Simulation summary

Calculations on the (110) AlIr3V2 surface in P4/mmm (t_film = 7.9 Å) with DFT-r2SCAN yield an average nearest-neighbour interatomic distance of 2.539 Å, a film thickness t from the outermost nuclear positions of 6.529 Å and a closest atom–atom distance of 2.471 Å.
With DFT-PBEsol, we obtain for Mg2NiAl3 in P63/mmc an electronic density of states near the Fermi level (within about 0.4 eV) of 0.324 states/eV per atom.
With MACE-MPA-0 (machine-learned potential), we obtain for Ta6TiZr3Si8 in P1 a shear modulus (VRH average) of 107.5 GPa, an aggregate Young's modulus Y (VRH) of 271.6 GPa, a highest Gamma-point phonon wavenumber of the calculated cell of 458.6 cm-1, a ΔH_mix relative to Ti2Ta3Si4 (P21/c) and Zr2Ta3Si4 (P21/c) of 2.707 meV/atom, a Poisson's ratio (Hill) of 0.264 and a polycrystalline P-wave velocity of 6.074 km s⁻¹.
With PBE0, we obtain for MoW3S3Se5 in Pm a calculated largest gap near EF of 1.922 eV and a calculated energy separation between the highest filled and lowest empty states of 1.922 eV.
Calculations on the (010) PtIrZr2Si2 surface in Pmn21 (t_film = 13.1 Å) with DFT-r2SCAN yield a surface formation energy of 2.5 J/m2.
With MACE-MPA-0 (machine-learned potential), we obtain for RhMo2V3 in P4/mmm (remark: without LO-TO splitting) a highest phonon wavenumber at q = 0 (without LO–TO splitting) of 308 cm-1.
With HSE06+D3, we obtain for a two-dimensional crystal of BiYO2I2 in P4mm (2-layer stack) (remark: doubtful) an ionization energy of 6.8 eV.
Calculations on Si-site Ge (GeSi) in Ir4Mg2SrSi4 in I-42m (substitution level 1/12) with DFT-PBEsol yield an electronic density of states near the Fermi level (within about 0.4 eV) of 0.382 states/eV per atom.
Calculations on the (100) surface of In2Ga2AlSb5 in I-4m2 (4.4 Å film) with DFT-PBEsol yield an electron affinity (EA) of 4.0 eV.
With DFT-PBEsol, we obtain for Rh3TiHfY in I4/mmm an electronic density of states near the Fermi level (within about 0.4 eV) of 0.814 states/eV per atom and a ΔH_mix relative to YHf2Rh3 (P4/mmm) and YTi2Rh3 (P4/mmm) of 12.42 meV/atom.
With PBEsol+SOC, we obtain for Al2Co3Mo in P4/mmm an electronic density of states near the Fermi level (within about 0.2 eV) of 0.492 states/eV per atom.
With HISS, we obtain for the (010) Al2FeLiO6 surface in C2/m (t_film = 8.4 Å) (remark: not the ground state) an electron affinity (EA) of 5.0 eV.
With DFT-r2SCAN, we obtain for Ge5Si3C2 in Imm2 an electronic density of states near the Fermi level (within about 0.2 eV) of 0.078 states/eV per atom.
With DFT-HSE06, we obtain for Cu2ScYO2Se2 in P4mm a calculated largest gap near EF of 2.144 eV and a calculated energy separation between the highest filled and lowest empty states of 2.144 eV.
Calculations on a neutral Zn vacancy (VZn) (site 1 of 2) in Zn2Hg3BeTe6 in Cm (36-atom cell, chemical potentials of the pure elements) with DFT-PBEsol yield a formation energy E_f of 1.7 eV.
With MS0, we obtain for the (100) Mn2CrSrF8 surface in Cmmm (t_film = 10.5 Å) (remark: not the ground state) a total magnetic moment per atom of 1.2 μB per atom.